First-principles data

HfCoAl5 (P4/mmm), neutral Al-on-Hf antisite, 28-atom cell by r2SCAN meta-GGA → electronic DOS in a window of about ±0.4 eV centered on the Fermi energy 0.347 states/eV per atom
WTe2 (No. 187), free-standing 2D crystal, number of layers: 3 by r²SCAN+rVV10 → average nearest-neighbor distance ⟨dNN⟩ 2.722 Å, thickness excluding van der Waals radii 18.55 Å, average interlayer spacing 7.473 Å
(0 1 0) Pd4Au3Sn2 surface (No. 12), t_film = 4.1 Å by DFT (PBEsol) (remark: doubtful) → electronic DOS in a window of about ±0.2 eV centered on the Fermi energy 0.455 states/eV per atom
AuAg5Zn6 (Cmmm), (010) surface, 19.7 Å film by r²SCAN+D3(BJ) → electronic DOS in a window of about ±0.2 eV centered on the Fermi energy 0.257 states/eV per atom
SrMgPdGe2 (I-4m2), In substituting for Pd, 1 in 5 by WC → electronic DOS in a window of about ±0.4 eV centered on the Fermi energy 0.275 states/eV per atom
(1 1 0) Mn2Ni4Zn3 surface (No. 12), t_film = 9.9 Å by DFT (PBEsol) → electronic DOS in a window of about ±0.2 eV centered on the Fermi energy 0.579 states/eV per atom, spin polarisation of the electronic states near the Fermi level -12.88 %, maximum local spin moment 3.758 μ_B
beta-Mn-type Pd3Ag2S by PET-OMAD-S (machine-learned potential) → enthalpy of formation -0.2 eV per atom
MnSnSe4 (No. 12), neutral vacant Se site (VSe) (next to 2 Mn and 1 Sn), 36 atoms/cell by r2SCAN meta-GGA → electronic DOS in a window of about ±0.4 eV centered on the Fermi energy 0.203 states/eV per atom, spin polarisation of the electronic states near the Fermi level 53.84 %, total magnetic moment per cell 19.47 μ_B, maximum local spin moment 3.807 μ_B